First-principles data

compound & symmetry & system & theory & result \\
\hline
C5H4CoNO3P & P21/c & - & r2SCAN+rVV10 & mean Bader atomic volume of nitrogen 13.4 Å³; mean Bader atomic volume of hydrogen 5.8 Å³; mean Bader atomic volume of cobalt 11.7 Å³; mean Bader atomic volume of carbon 10.5 Å³; mean Bader atomic volume of phosphorus 3.3 Å³; mean Bader atomic volume of oxygen 17.3 Å³ \\
BaSi2-type BaGe$_2$ & - & - & r2SCAN + spin-orbit coupling & valence-band spin-splitting energy 0.00 meV; k-linear spin-splitting coefficient of the valence band 0.00 eV Å; conduction-band spin splitting 0.00 meV; spin-splitting coefficient α$_{CB}$ 0.00 eV Å \\
Dy$_2$Rh$_3$Si$_5$ & Ibam & - & r²SCAN & ΔH$_f$ -1.03 eV per atom \\
TaCoNi$_2$ & Pmmn & - & r²SCAN & Co–Ni nearest-neighbor distance 2.49 Å; Ta–Co nearest-neighbor distance 2.55 Å \\
Mo & - & - & r²SCAN & mean net atomic charge of Mo from Bader analysis 0.00 e \\
hilgardite-type Eu$_2$B$_5$O$_9$Cl & - & - & r²SCAN & 2p orbital population per O atom (occupied states) 4.5; normalized first moment of the occupied O 2p projected density of states about the VBM -7.22 eV; 3p orbital population per Cl atom (occupied states) 5.4; normalized first moment of the occupied Cl 3p projected density of states about the VBM -6.13 eV \\
Pt2Ga & Pmma & - & r²SCAN & Pt 5d PDOS at E$_F$ (states/eV/Pt atom) 0.18; Ga 4s PDOS at E$_F$ (states/eV/Ga atom) 0.010; Ga 4p PDOS at E$_F$ (states/eV/Ga atom) 0.050 \\
CmP$_3$O$_9$·3H$_2$O & P$\bar{6}$ & - & r²SCAN & H–O nearest-neighbor distance 0.97 Å; P–O nearest-neighbor distance 1.49 Å; shortest Cm–O bond length 2.47 Å \\
Ba$_2$OsN$_4$ & P2$_1$/m & - & r²SCAN & VB1–VB2 splitting 0.00 eV \\
La$_8$CoRuRh$_2$ & P2/m & Ru-99 Moessbauer spectrometry & r²SCAN & ruthenium isomer shift referenced to metallic ruthenium 0.40 mm/s; ruthenium nuclear quadrupole coupling e²Qq 0.31 mm/s; EFG V$_{zz}$ (Ru) 4.03 ×10²¹ V/m²; (V$_{xx}$ − V$_{yy}$)/V$_{zz}$ at the Ru site 0.32 \\
Sr2CuF6 & I4/mmm & - & r2SCAN shifted to the HSE06 gap & RI (long-wavelength limit) 1.54; high-frequency dielectric constant ε$_∞$ 2.37; index of refraction n for 589 nm light 1.56; double refraction at long wavelengths 0.063; birefringence at a wavelength of 589 nm 0.086; constringence 36 \\
RuTeSe & P2$_1$/c & - & r²SCAN & EFG V$_{zz}$ (Ru) -4.09 ×10²¹ V/m²; (V$_{xx}$ − V$_{yy}$)/V$_{zz}$ at the Ru site 0.85; magnitude of C$_Q$(Ru) 45.5 MHz; highest Ru NQR frequency 12.3 MHz; EFG V$_{zz}$ (Te) 43.4 ×10²¹ V/m²; (V$_{xx}$ − V$_{yy}$)/V$_{zz}$ at the Te site 0.30 \\
Ba$_5$Sn$_4$ & C2/m & - & r²SCAN & mean Bader atomic volume of barium 33.5 Å³; mean Bader atomic volume of tin 50.8 Å³ \\
NiCuZn & Imm2 & - & r²SCAN & mean Bader atomic volume of nickel 11.9 Å³; mean Bader atomic volume of copper 11.6 Å³; mean Bader atomic volume of zinc 11.3 Å³ \\
La$_2$MgAl$_2$ & Cmmm & - & r²SCAN & interband contribution to ε$_2$ at 0.5 eV 29; interband contribution to ε$_2$ at 0.75 eV 25; interband contribution to ε$_2$ at 1 eV 31; interband contribution to ε$_2$ at 1.25 eV 26; interband contribution to ε$_2$ at 1.5 eV 28; interband contribution to ε$_2$ at 2 eV 21 \\
Tl$_3$CuBr$_9$ & Cc & - & r2SCAN+U+rVV10 & mean atomic volume 32.6 Å3/atom \\